Calculated properties

With HSE06, we obtain for Mg substituting for In in Ni3InSn2 (space group P6/mmm) (1 in 6) an energy of substitution of -0.01 eV.
Calculations on Cl substituting for F in AgCrTeF2 (space group P2/m) (1 in 12) with vdW-DF2 (remark: doubtful: it includes the strain energy of another functional's geometry) yield an energy of substitution of 2.44 eV.